gaseous AlH2Ph, name: dihydrido(phenyl)aluminium by ωB97M-V without VV10//ωB97X-D3(BJ) (remark: not checked against measurements) -> static isotropic electronic polarizability α_iso 14.8 Å3